First-principles data

[PBE0] Ga₅PAsSb₃ in Imm2, using the Al₅PAsSb₃ cell parameters: calculated smallest direct gap = 1.377 eV